| Compound | Case | Theory | Remark | C_Q (e²qQ/h) of ¹⁷O [MHz] |
|---|---|---|---|---|
| amorphous InGaZnO4 of low density (5.24 g/cm³) | O atom (bonded to 4 Zn; 3.15 Å from the defect) at interstitial H (charge -1; as H on metal; nearest metals In at 1.8 Å, Zn at 2.7 Å, Zn at 2.7 Å, Ga at 2.9 Å and Ga at 3.3 Å) | LAK on r²SCAN geometries | such values missed their lab check; a learned potential made the glass; usually not the lowest form at this charge | 1.31 |